First-principles data

With DFT-r2SCAN, we obtain for Ca2Zn2Ga in C2/c a plasma frequency of 3.12 eV, a rms Fermi velocity of 4.93 ×10⁵ m/s, a resistivity times mean free path of 26.7 ×10⁻¹⁶ Ω m², a lowest plasma frequency of 3.00 eV, a highest plasma frequency of 3.32 eV and a resistivity times mean free path along best axis of 24.5 ×10⁻¹⁶ Ω m².

With r²SCAN+rVV10, we obtain for Ca1 La5 P6 in C2/m a plasma frequency of 2.42 eV, a rms Fermi velocity of 3.04 ×10⁵ m/s, a resistivity times mean free path of 28.1 ×10⁻¹⁶ Ω m², a lowest plasma frequency of 2.33 eV, a highest plasma frequency of 2.56 eV and a resistivity times mean free path along best axis of 24.8 ×10⁻¹⁶ Ω m².

Calculations on Au6 Mg1 Zn2 in P3̄m1 with DFT-r2SCAN yield a plasma frequency of 7.94 eV, a rms Fermi velocity of 12.5 ×10⁵ m/s, a resistivity times mean free path of 9.93 ×10⁻¹⁶ Ω m², a lowest plasma frequency of 7.38 eV, a highest plasma frequency of 8.20 eV and a resistivity times mean free path along best axis of 9.36 ×10⁻¹⁶ Ω m².

Calculations on HfZr2P in Cmcm with DFT-r2SCAN yield a plasma frequency of 2.90 eV, a rms Fermi velocity of 2.67 ×10⁵ m/s, a resistivity times mean free path of 17.5 ×10⁻¹⁶ Ω m², a lowest plasma frequency of 2.47 eV, a highest plasma frequency of 3.58 eV and a resistivity times mean free path along best axis of 12.9 ×10⁻¹⁶ Ω m².